{"formula": "an isolated pair of neutral Be and I atoms", "case": "lowest electronic state found, relative to the separate atoms", "xc": "scalar-relativistic LDA", "remark": "not checked against measurements", "interaction energy (0.125 Å apart) [eV]": 9665.6, "interaction energy (0.15 Å apart) [eV]": 7058.9, "interaction energy (0.2 Å apart) [eV]": 4164.5, "interaction energy (0.25 Å apart) [eV]": 2624.8, "interaction energy (0.35 Å apart) [eV]": 1201.6, "interaction energy (0.4 Å apart) [eV]": 867.8}
{"formula": "amorphous organosilicate dielectric (SiCOH) averaging 0.33 methyl groups per silicon atom (simulated as Si₃₀C₁₀O₅₅H₃₀)", "case": "reaction Si-CH3 + HCl → Si-Cl + CH4 of one molecule with one Si-CH3 bond, at one 1.84 Å bond picked for a low transition state, with the attacked Si bonded to 3 O and 1 C, and the leaving C to 3 H and 1 Si at angles of 111°, 111° and 111° to the bond", "xc": "rev-vdW-DF2 on r2SCAN+rVV10 geometries", "remark": "the same calculation in r2SCAN+rVV10 missed its lab check on reaction energies; the glass is a bond-switching model", "reaction energy (from the free gas and the empty glass, with the by-product removed to the gas, negative if favourable) [eV]": -0.92}
{"formula": "polar orthorhombic (Pca21) Hf₀.₅Zr₀.₅O₂ with Y on 6.25% of the cation sites and compensating vacancies on 1.56% of the O sites", "case": "clamped to the polar phase's (001) plane at -3% biaxial strain, in its own lowest orientation, one quasi-random Hf15Zr15Y2O63 cell", "xc": "DFT (LDA)", "remark": "not checked against measurements", "energy relative to the polar Pca21 film [meV per formula unit]": -62.3}
{"formula": "amorphous In-Ga-Zn-O (In:Ga:Zn = 2:1:1)", "case": "metal atom (of those within 4 Å) whose 1s level changes most at interstitial H (charge +1)", "xc": "LAK on r2SCAN geometries", "remark": "such values missed their lab check, which had only other elements; a learned potential made the glass; some sites include a lasting rearrangement of the glass", "size of the quadrupole coupling C_Q of ¹¹⁵In (mean over 17 sites where that is In) [MHz]": 252, "size of the quadrupole coupling C_Q of ¹¹⁵In (lowest of 17 sites where that is In) [MHz]": 117, "size of the quadrupole coupling C_Q of ¹¹⁵In (highest of 17 sites where that is In) [MHz]": 361, "scatter (1σ) of the size of the quadrupole coupling C_Q of ¹¹⁵In (over 17 sites where that is In) [MHz]": 75, "size of the quadrupole coupling C_Q of ¹¹⁵In (mean over the 9 sites where it's bonded to 5 O) [MHz]": 262, "size of the quadrupole coupling C_Q of ¹¹⁵In (mean over the 8 sites where it's bonded to 6 O) [MHz]": 240}
{"formula": "(101)-oriented α-cristobalite SiO₂ with 4.9 single surface silanol groups per square nanometer", "case": "etch step (*O)3Si(NH2) + H2O(g) → (*O)3Si(OH) + NH3(g) (H2O replacing NH2), 1.63 nm² cell", "xc": "r2SCAN+rVV10", "highest occupied level of the slab (before the step, relative to vacuum) [eV]": -7.45, "lowest unoccupied level of the slab (before the step, relative to vacuum) [eV]": -1.41, "highest occupied level of the slab (after the step, with any gaseous product gone, relative to vacuum) [eV]": -8.06, "lowest unoccupied level of the slab (after the step, with any gaseous product gone, relative to vacuum) [eV]": -1.52}
{"formula": "AlH₂I(ads) on RuAl(100) with Al termination", "xc": "detailed balance with unit sticking on rev-vdW-DF2", "remark": "this method missed its lab check on binding energies", "log10 of the desorption rate constant in s⁻¹ (200 °C)": -9.1, "log10 of the desorption rate constant in s⁻¹ (300 °C)": -4.4, "log10 of the desorption rate constant in s⁻¹ (400 °C)": -1.2}
{"formula": "a-InGaZnO₄", "case": "O atom (bonded to 2 In and 1 Zn; to 2 In and 2 Zn without the defect; 2.70 Å from the defect) at an O vacancy holding one H (charge -1; as H on metal; the missing O was bonded to 1 In, 1 Ga and 2 Zn; nearest metals Zn at 1.9 Å, Zn at 2.1 Å, In at 2.7 Å, Ga at 2.7 Å and Zn at 3.1 Å)", "xc": "HSE06 on r2SCAN geometries", "remark": "such values missed their lab check; a learned potential made the glass; metals trap two of the electrons, and in HSE06 such forms are almost never as stable as charge +1", "quadrupole coupling C_Q of ¹⁷O [MHz]": 4.48}
{"formula": "loss of Cl⁺ from gas-phase AsOCl⁺ leaving neutral AsO", "xc": "ωB97M-V//ωB97X-D3(BJ)", "remark": "not checked against measurements", "dissociation energy at 0 K [eV]": 5.77}
{"formula": "CuAl₂", "sg": "I4/mcm", "case": "free-standing (101) slab, 0.37 nm thick,, 6 atomic layers, both faces Al-terminated and cut 0.34 Å above the next Cu layer, 300 K, current along [010]", "xc": "DFT (r2SCAN)", "remark": "not checked against measurements", "ballistic conductance per width (Fermi level shifted by -0.2 eV) [G₀/nm]": 5.03, "ballistic conductance per width (Fermi level shifted by -0.1 eV) [G₀/nm]": 4.61, "ballistic conductance per width (Fermi level shifted by +0.1 eV) [G₀/nm]": 4.18, "ballistic conductance per width (Fermi level shifted by +0.2 eV) [G₀/nm]": 4.11}
{"formula": "amorphous In-Ga-Zn-O (In:Ga:Zn = 4:2:3)", "case": "Ga atom (bonded to 4 O; 3.71 Å from the defect) at an O vacancy (charge 0; the missing O was bonded to 1 In, 1 Ga and 2 Zn; nearest metals Ga at 1.7 Å, Zn at 1.9 Å, Zn at 2.0 Å, In at 2.9 Å and Ga at 3.2 Å)", "xc": "DFT (r2SCAN)", "remark": "such values missed their lab check; a learned potential made the glass", "quadrupole coupling C_Q of ⁷¹Ga [MHz]": -8.2, "field-gradient asymmetry η": 0.17}
{"formula": "Ru(0001) with a quarter monolayer of atomic oxygen adsorbed at hcp hollows in a (2×2) arrangement", "case": "surface Ru atom (bonded to 9 Ru, and to Cl and Si of the adsorbate; 1.2 Å below the adsorbate-free surface's top heavy atom) beside reacted SiH3Cl (split into ClHSi (on O and Ru) and 2 × H (on Ru)), coverage 0.99 per nm²", "xc": "r2SCAN on r2SCAN+rVV10 geometries", "remark": "other products may be lower", "Bader charge of Ru (ground state) [e]": 0.10, "Bader charge of Ru (with the core hole, counting its charge) [e]": -0.19}
{"formula": "Σ67 (337)[1-10] symmetric tilt grain boundary in fluorite CoSi2", "xc": "LAK + Landauer transport", "remark": "the same calculation in r2SCAN missed its lab check on pure metals' clean boundaries; a lower structure may exist; may depend on the cell's size; the boundary changed form in its last relaxation", "specific resistance [fΩ m²]": 1.53, "mean electron reflection probability [%]": 55.1, "Landauer conductance per area [×10¹⁵ S/m²]": 0.3593}